First-principles data

rock salt cadmium(II) sulfide, Sc dopant on a Cd site (Sc$_{\mathrm{Cd}}$), 1/16 substitution / PET-OMat-S+D3(BJ) (machine-learned potential) / substitutional energy -3.26 eV
Ir$_6$TiHf$_3$Sc$_4$ [Cm, monoclinic] / PET-MAD-S 1.6 (machine-learned potential) / polycrystalline transverse sound velocity 2.240 km/s / elastic-constant Debye temperature T$_D$ 281.6 K
ZrHf$_3$C$_2$N$_2$(0 1 0) [C2/m, monoclinic], 4.9 Å thin film / HSE06 / vacuum work function 3.26 eV
YCaO$_2$Cl(0 1 0) [C2/m, monoclinic], 7.9 Å thin film / LDA / ionization potential (IP) 5.61 eV